First-principles data

1. BaMg₆Al₂ (P4/mmm, No. 123): PBEsol N(E) within ~0.4 eV of EF 0.429 states/eV per atom, Hill shear modulus 25.87 GPa, E_VRH 63.39 GPa, single-crystal elastic constant C11 75.71 GPa, single-crystal elastic constant C12 12.42 GPa, single-crystal elastic constant C13 29.32 GPa